Calculated properties

[DFT (r2SCAN)] TiMo2RuCN (space group Imm2, no. 44), m/n superlattice, m = 1, n = 1: calculated band gap = 0.00 eV
[DFT (LDA)] Ge2Sb2S5, sheet: calculated band gap = 0.57 eV
[GW (G0W0 from PBE)] 2H-aluminum nitride: calculated band gap = 5.58 eV [measured: band gap 6.2 eV (wurtzite, 298 K)]
[vdW-DF-cx] WSiC2 (space group P63mc): calculated band gap = 0.00 eV
[HSE06+D3(BJ)] InGaSSe, sheet, untwisted bilayer, Se facing a hollow of the other layer: calculated band gap = 2.13 eV
[GLLB-SC] HfZrCl8 (space group P2, no. 3), m/n superlattice, m = 1, n = 1: calculated band gap = 6.04 eV
[DFT-PBEsol] PdPt (space group P4/mmm, no. 123), m/n superlattice, m = 3, n = 3: calculated band gap = 0.00 eV
[DFT-PBE] thallium(I) oxide (Tl2O), sheet, bilayer, 180° twist, Tl above subsurface Tl: calculated band gap = 0.84 eV